Computed values

formula, case, functional, remark, result
the aqueous cleavage of the Sn-O bond of Sn(OH)3-OSn(OH)3 (a cluster model of SnO2) by HO2⁻ (keeping its O-O bond), "3 further explicit waters, etchant at 1 mol/L, a path on which the metal first binds the new group", LC-ωPBE-D3(BJ)/SMD//B3LYP-D4, "this method missed its lab check; no saddle was found, so a constrained structure stands in for it; includes the metal's uptake of water; the metal may hold too few waters; forms with a further bridge, which can be much lower, were left out", "Gibbs energy of the third transition state relative to the separated reactants (Sn-O breaks, 25 °C) -96.0 kJ/mol"
bilayer of GaSe-type GaInS2 (S-Ga-In-S from the bottom) on PtSe2 sliding from AbC AccA to AbC BaaB stacking, "sites lettered from the bottom, anions in capitals, strained to a common lattice", rev-vdW-DF2, not checked against measurements, lattice constant 3.723 Å; change in the electrostatic potential step (vacuum above minus below) -97.4 mV; switchable 2D polarization (half the magnitude of the change in the vertical dipole per area) 0.431 pC/m